Simulation summary

Compound, Symmetry, Functional, Remark, Formation energy [eV/atom]
PdCoRuSi6, I4mm, GGA-PBEsol, doubtful: it includes the strain energy of another functional's geometry, -0.38
CrMo2TaN4, P3m1, MACE-MPA-0 (machine-learned potential), -, -0.57